DFT results

r²SCAN-L gives Zr substituting for Sr in SrAg5 [F-43m] (1 in 4) (remark: doubtful: it includes the strain energy of another functional's geometry) a ΔE_sub of 1.57 eV. rVV10 gives P substituting for S (site 1 of 7) in Hf2Zr2S7Se [P3m1] (1 in 28) (remark: doubtful) a ΔE_sub of 2.61 eV. vdW-DF-C09 predicts that Ti substituting for Sb in tetradymite-type Sb2SeTe2 [R-3m] (1 in 14) (remark: doubtful: it includes the strain energy of another functional's geometry) has a ΔE_sub of -1.34 eV. HSE06 gives an As-on-Se substitution (AsSe) in Al2MgSe4 [P-42m, #111] (1-in-16 replacement) a ΔE_sub of 2.04 eV. MACE-MPA-0 (machine-learned potential) gives a Ni-on-Zn substitution (NiZn) in wurtzite ZnTe [P63mc, #186] (1-in-18 replacement) a ΔE_sub of 1.37 eV. SevenNet-l3i5 (machine-learned potential) gives a Ga-on-Al substitution (GaAl) (13-fold site) in Al3FeMn2 [P4/mmm, #123] (1-in-12 replacement) a ΔE_sub of 0.38 eV. r2SCAN gives Al substituting for Sn (site 4 of 4) in Au2InSn3 [P-6m2] (1 in 18) (remark: doubtful) a ΔE_sub of -0.08 eV. PET-OMat-S (machine-learned potential) gives a Pb-on-Ga substitution (PbGa) in GaTi3C [R-3m, #166] (1-in-7 replacement) a ΔE_sub of 0.97 eV. HSE06 predicts that a Lu-on-Gd substitution (LuGd) in La3GdO [Cmmm, #65] (1-in-6 replacement) (remark: doubtful: it includes the strain energy of another functional's geometry) has a ΔE_sub of -0.13 eV. LDA gives a Mo-on-Zr substitution (MoZr) (site 3 of 3) in Zr5C3N2 [C2/m, #12] (1-in-15 replacement) (remark: doubtful: it includes the strain energy of another functional's geometry) a ΔE_sub of 2.66 eV. PBEsol predicts that Sb substituting for Se in LiH2SeI [Pmma] (1 in 8) has a ΔE_sub of 2.06 eV. PBEsol predicts that Y substituting for Sr (12-fold site) in Sr6ZnIn [C2/m] (1 in 24) has a ΔE_sub of 0.90 eV.